Computed values

## Ni4S [P-421c, No. 114]
GGA-PBEsol results
volume: 11 Å³ per atom

## HfTeSe4 [P2/m, No. 10], atomically thin sheet, 2 layers
rVV10 results
electron affinity: 4.8 eV

## yttrium bromide, neutral antisite Br on the Y sublattice (Br_Y) in a sheet, 32-atom cell
MS1 results
net spin moment of the cell: 2 μB
largest spin moment on one atom: 0.601 μB

## NbMoSe3Te [Pmn21]
r2SCAN+rVV10 results
density of states within about 0.4 eV of the Fermi level: 0.613 states/eV per atom

## L12-ordered Fe3Pt, In dopant on a Fe site (In_Fe), 1 in 24
GGA-PBEsol results
remark: doubtful
net spin moment of the cell: 61.03 μB

## Zr2AuC [Cmcm, No. 63], (001)-oriented surface, 7.0 Å film
r2SCAN+SOC results
work function: 3.9 eV

## MgSc2Hf [P4/mmm], neutral Sc vacancy, 48-atom cell, from the pure elements
r²SCAN results
defect formation energy: 2.2 eV

## Co4Ni [Immm, No. 71]
PET-OMat-S (machine-learned potential) results
energy of formation: 0.0 eV per atom